First-principles data

1. Zr (P6<sub>3</sub>/mmc), cobalt at a substitutional site: optB86b-vdW on r2SCAN geometries (remark: not checked against measurements) solution energy (against bulk Co) 0.87 eV
2. P-doped silica glass (PSG, atomic P/Si = 1/8, Si<sub>32</sub>P<sub>4</sub>O<sub>74</sub> supercell), one H2 molecule, at one cell's lowest site, centred 3.06 Å from the nearest atom of the undisturbed glass, closest contact H to O 2.70 Å: PBE0-D3(BJ) on r2SCAN+rVV10 geometries (remark: not checked against measurements; the glass is a bond-switching model) solution energy (from the free gas, negative if bound) -0.15 eV
3. WC (P-6m2), silver incorporated on the carbon sublattice: r2SCAN (remark: not checked against measurements) solution energy (against bulk Ag and diamond) 10.31 eV
4. Ni (Fm-3m), interstitial fluorine, ferromagnetic, most stable site, F next to 4 Ni, F taken from HF with release of H2: RPBE (remark: not checked against measurements) solution energy (without zero-point energy) 4.36 eV, solution energy (with zero-point energy) 4.33 eV
5. Ti<sub>5</sub>Si<sub>3</sub> (P6<sub>3</sub>/mcm), platinum incorporated on the titanium sublattice, the lowest of the inequivalent sites: r2SCAN (remark: not checked against measurements; a lower electronic state may exist) solution energy (against bulk Pt and bulk Ti) 0.42 eV
6. an extra Ru atom in amorphous Y2Si2O7, charge +2, Fermi level at mid-gap, mean over cells' lowest sites: PBEsol on r2SCAN geometries (remark: not checked against measurements; a learned potential made the glass) solution energy (against bulk Ru) 3.84 eV, solution energy (against a free Ru atom) -3.93 eV
7. IrO<sub>2</sub> (P4<sub>2</sub>/mnm), copper incorporated on the oxygen sublattice: optB86b-vdW on r2SCAN geometries (remark: not checked against measurements; a structure wasn't relaxed in its final electronic state) solution energy (against bulk Cu and O2) 4.91 eV
8. TiC (Fm-3m), silicon incorporated on the carbon sublattice, rich limits set by the pure elements or spontaneous vacancies, ignoring other compounds: r2SCAN (remark: not checked against measurements) solution energy (Ti-rich, Si from bulk Si) 2.79 eV, solution energy (C-rich, Si from bulk Si) 3.59 eV
9. Ni<sub>3</sub>Si (Pm-3m), nitrogen trapped by the silicon vacancy, N next to 1 Si and 4 Ni, including the vacancy's formation, N taken from N2 gas, removed Si referred to the pure element: RPBE on rescaled r2SCAN geometries (remark: not checked against measurements) solution energy (without zero-point energy) 4.56 eV, solution energy (with zero-point energy from r2SCAN) 4.60 eV
10. interstitial Rh in amorphous HfO<sub>2</sub>, charge +1, Fermi level at mid-gap, mean over cells' lowest sites: r2SCAN (remark: not checked against measurements; a learned potential made the glass; the glass settled further in some cells) solution energy (against bulk Rh) 1.71 eV, solution energy (against a free Rh atom) -3.70 eV
11. amorphous Si3N4, one Kr atom, at one cell's lowest site, centred 2.64 Å from the nearest atom of the undisturbed glass, closest contact Kr to N 2.82 Å: r2SCAN on r2SCAN+rVV10 geometries (remark: not checked against measurements; a learned potential made the glass) solution energy (from the free gas, negative if bound) 2.08 eV
12. W (Im-3m), sodium at a substitutional site: PBEsol on r2SCAN geometries (remark: not checked against measurements) solution energy (against bulk Na) 3.69 eV